otherwise bare amorphous Al2O3 slab carrying 9.9 adsorbed HCl per nm², 1.11 nm² cell | RPBE//r²SCAN+rVV10 (remark: a rebuilt layer, which a real surface needn't reach; one patch of a glass that a learned potential made) | ΔE_vac vs. the unmodified surface (referenced to the potential deep in the slab) 1.52 eV
HfO2(-111) (monoclinic, initially bare) after O → S substitution at 1.5 nm⁻², 1.31 nm² cell | HSE06//r²SCAN+rVV10 | ΔE_vac vs. the unmodified surface (referenced to the potential deep in the slab) 0.50 eV
H-terminated Si(100)-(2×1), one H per dimer atom, after substituting I for 5.1 H per nm², 1.18 nm² cell | rev-vdW-DF2//r²SCAN+rVV10 (remark: r2SCAN+rVV10 missed its lab check on level shifts) | ΔE_vac vs. the unmodified surface (referenced to the potential deep in the slab) 0.46 eV
initially bare β-Si3N4(10-10), after replacing 3.0 N per nm² by 3 F each, 1.32 nm² cell | rev-vdW-DF2//r²SCAN+rVV10 (remark: a rebuilt layer, which a real surface needn't reach) | ΔE_vac vs. the unmodified surface (referenced to the potential deep in the slab) 0.75 eV